Computed values

| compound | symmetry | case | theory | remark | result |
|---|---|---|---|---|---|
| monoclinic Ca-Mg-Co-Rh compound Ca₂MgCoRh | C2/c, no. 15 | - | MACE-MPA-0 (machine-learned potential) | - | Debye temperature (elastic) 258.0 K |
| tetragonal Hf-Rh-Au compound Hf₂RhAu₃ | P4mm, no. 99 | (110)-oriented surface, t_film = 4.9 Å | PBEsol | doubtful | density of states within about 0.2 eV of the Fermi energy 0.664 states/eV per atom |
| Zr5In3 | Cmmm | - | r²SCAN+SOC | - | E_form -0.33 eV atom⁻¹ |
| tetragonal AlAg₂BO₄ | I4̄, no. 82 | - | r2SCAN | - | calculated energy gap 1.33 eV |